Simulation summary

With PBE, we obtain for the (111) face of delta-titanium hydride (7.7 Å film) a specific surface energy of 1.30 J/m^2.